Computed values

compound; symmetry; functional; remark; lowest photon energy with direct absorption coefficient α_dir ≥ 1 μm⁻¹ [eV]; theoretical E_onset − Eg [eV]; lowest photon energy with direct absorption coefficient α_dir ≥ 10 μm⁻¹ [eV]; absorption coefficient at 589 nm from direct transitions [per μm]; theoretical maximum power conversion efficiency of a 0.5 μm thick solar cell from direct absorption [%]
C12H16O6; P-1; r2SCAN+rVV10 shifted to the HSE06 gap; -; 6.71; 0.08; 7.71; 0.00; 0.0
CsNa2YCl6; R3; r2SCAN+rVV10 shifted to the HSE06 gap; -; 6.61; 0.04; 6.67; 0.00; 0.0
Pr2Ti3O8Cl2; Pbcn; r2SCAN shifted to the HSE06 gap; 4f levels left out; 4.73; 0.02; 5.30; 0.00; 0.0
NOCl; P2_1/c; r2SCAN+rVV10 shifted to the HSE06 gap; -; 2.79; 0.04; 3.27; 0.00; 6.9
PbCd(SeO3)2; R-3; r2SCAN shifted to the HSE06 gap + SOC; -; 3.86; 0.01; 4.20; 0.00; 0.1
LiPbVCl6; P312; r2SCAN+U shifted to the HSE06 gap; -; 2.87; 0.04; 4.40; 0.00; 3.7
Zn2MnSbO6; P1; r2SCAN+U shifted to the HSE06 gap; -; 2.98; 0.08; 3.78; 0.00; 3.8
BaZn2(BO3)2; P-1; r2SCAN shifted to the HSE06 gap; -; 5.56; 0.56; 6.82; 0.00; 0.0
Cs2MgSiS4; Fddd; r2SCAN+rVV10 shifted to the HSE06 gap; -; 4.88; 0.56; 5.26; 0.00; 0.0
Cs3BeCl5; I4/mcm; r2SCAN+rVV10 shifted to the HSE06 gap; -; 6.81; 0.11; 7.59; 0.00; 0.0
La2FeGaO6; P21/c; r2SCAN+U shifted to the HSE06 gap; -; 3.91; 0.47; 4.51; 0.00; 0.2
ZnMnF6; R-3; r2SCAN+U shifted to the HSE06 gap; -; 4.94; 0.12; 5.09; 0.00; 0.0